a-InGaZnO (In:Ga:Zn = 5:1:3), O atom (bonded to 4 In; 3.86 Å from the defect) at interstitial H (charge +1; as a hydroxyl; nearest metals In at 2.5 Å, Ga at 2.5 Å, Zn at 2.9 Å, In at 2.9 Å and In at 3.1 Å) by HSE06 on r²SCAN geometries (remark: such values missed their lab check; a learned potential made the glass; includes a lasting rearrangement of the glass) -> ¹⁷O C_Q 1.20 MHz